Computed values

BaSrCa2O2Te2 in P3m1, +3.6% biaxial strain in the (0001) plane by CHGNet 0.3.0 (machine-learned potential) -> energy relative to the unstrained structure 11.03 meV per atom, ⟨σ$_∥$⟩ (tension positive) 1.531 GPa
CsCu$_2$BiCl$_6$ in #148, -3% [0001] uniaxial strain by r2SCAN+D4 -> energy relative to the unstrained structure 0.500 meV per atom, uniaxial tensile stress (negative in compression) -0.141 GPa
Mg$_5$ZnO$_6$ in #164, (0001) biaxial strain, ε = +0.75% by PBEsol -> energy relative to the unstrained structure 1.114 meV per atom, ⟨σ$_∥$⟩ (tension positive) 2.793 GPa
MoSiGe in P3212, +1.5% biaxial strain in the (0001) plane, other dimensions held by r2SCAN+D3(BJ)-ATM -> energy relative to the unstrained structure 8.635 meV per atom, ⟨σ$_∥$⟩ (tension positive) 6.318 GPa